First-principles data

## amorphous In-Ga-Zn oxide (In:Ga:Zn = 1:3:6), O atom (bonded to 2 In and 1 Ga at 1.83 to 2.31 Å), defect-free, quenched sample 2
r2SCAN results
remark: such values missed their lab check; a learned potential made the glass
C_Q(¹⁷O): 4.39 MHz
asymmetry η_Q of the quadrupole coupling tensor: 0.58

## a-InGaZnO4 (cooling rate 3 K/ps), O atom (neighbours Ga at 1.80 Å (which has 4 O), Zn at 1.92 Å (4 O), In at 2.09 Å (6 O)), defect-free, melt-quenched sample 2, broadened by 1 eV, energy scale aligned to the experimental peak of ZnO
r2SCAN with half a core hole results
remark: not checked against measurements; a learned potential made the glass
peak absorption cross section at the oxygen K edge (1st peak out of 3): 0.89 Mb
O K-edge XAS peak cross-section (peak 2 of 3): 1.10 Mb
O K-edge absorption cross section at the 3rd of 3 peaks: 0.53 Mb

## amorphous SiO2 with 4.1 OH per 100 Å² of surface, reaction O-[C4H12NSi]* + MoO2Cl2 → O-MoOCl2(O[C4H12NSi])* at a full inhibitor layer of bis(dimethylamino)dimethylsilane (bound by SiMe2(NMe2)2 + H* → SiC4H12N* + C2H7N; 2.1 per nm²), less one molecule per cell,, cell footprint 1.45 nm², gas pressure set to 10 Pa
transition-state theory on HSE06-D3(BJ)//r2SCAN+rVV10 results
remark: not checked against measurements; from a constrained structure, not a true saddle; one patch of a glass that a learned potential made; the reference layer relaxed to a lower form; the slab has a lower form; with estimated vibrations
base-10 logarithm of the unimolecular rate constant from the adsorbed state in s⁻¹ at 400 °C: 0.2

## the aqueous cleavage of the Ge-S bond of GeH2(OH)-SGeH3 (a cluster model of GeS2) by HBr, 3 further explicit waters, etchant at 1 mol/L, its parts already together, direct path with no adduct
r2SCAN-D4/SMD//B3LYP-D4 results
remark: this method missed its lab check
Gibbs free energy of the reactant complex relative to the separated reactants at 25 °C: 10.6 kJ/mol
ΔG(separated reactants → TS, 25 °C) for concerted Ge–Br formation, Ge–S cleavage and H transfer: 66.5 kJ/mol
Gibbs free energy change from the separated reactants to the product complex at 25 °C: 41.4 kJ/mol

## Ge dangling bond (backed by three O) with added F near the interface of nitrided GeO2 on Ge(001), 5.1 Å into the a-GeO2 from interface 1
HSE06 results
remark: one site in one model; the defect moves or rebonds away from this site; the site was built around H, so may be tight; a lower structure may be missing; not checked against measurements
binding energy (positive if bound) relative to interstitial F 5.2 Å into the amorphous GeO2 (Fermi level at the VBM of Ge): 1.42 eV
binding energy (positive if bound) relative to interstitial F 5.2 Å into the amorphous GeO2 (Fermi level at mid-gap of Ge): 1.42 eV

## surface decomposition of Al(CH3)2ClF* to Al(CH3)2Cl* + F* on the Al termination of RuAl(100)
optB88-vdW//rev-vdW-DF2 results
remark: this method puts whole depositions too far uphill
reaction energy for separately adsorbed reactants and products: 0.30 eV

## amorphous HfO2 with 6.7 OH per 100 Å² of surface, reaction [C4H9S]* + Hf(NEtMe)4 → NEtMe* + [C4H9S]Hf(NEtMe)3 (Hf(NEtMe)4 = tetrakis(ethylmethylamido)hafnium) at a full inhibitor layer of butanethiol (bound by BuSH + OH* → C4H9S* + H2O; 3.3 per nm²), in-plane cell area 1.19 nm²
ωB97M-V//r2SCAN+rVV10 results
remark: not checked against measurements; from a constrained structure, not a true saddle; one patch of a glass that a learned potential made
E_TS relative to the separated reactants: -0.14 eV
surface reaction barrier starting from the adsorbed state: 0.84 eV

## gas-phase reaction YCp3(OMe2) → YCp3 + Me2O
a collision-limit estimate on CCSD(T)//PBE0-D3(BJ) results
remark: not checked against measurements
upper-limit estimate of log10(k_∞ / s⁻¹) at T = 200 °C: 11.7
upper-limit estimate of log10(k_∞ / s⁻¹) at T = 300 °C: 12.8

## the gas-phase oxidative addition Rh(CH2CHCH2)(CO)2 + NH3 → RhH(CH2CHCH2)(NH2)(CO)2
PBE0-D3(BJ)//ωB97X-D3(BJ) results
remark: the same calculation in ωB97M-V missed its lab check on transition metals' reaction enthalpies; a species has a lower, rearranged form
heat of reaction ΔH at 298 K: 123.4 kJ/mol

## TaHF3 + F channel of gas-phase TaHF4 dissociation
CCSD(T)//ωB97X-D3(BJ) results
remark: not checked against measurements
D_0: 6.08 eV

## acac loss from adsorbed AlH2(acac), giving AlH2* + acac*, on Mo(110), acac: acetylacetonate
optB88-vdW//rev-vdW-DF2 results
remark: this method puts whole depositions too far uphill
reaction energy for separately adsorbed reactants and products: 0.17 eV

## 4H-SiC [P63mc], Al on Si's site next to interstitial F, 4H polytype, charge 0, Cs symmetry, local vibrational mode: the 3rd highest of 4, mostly of atoms other than the defect's F and Al, in a phonon gap
RPBE at r2SCAN's lattice results
remark: its lab check passed, but had no case like this
harmonic wavenumber: 697 1/cm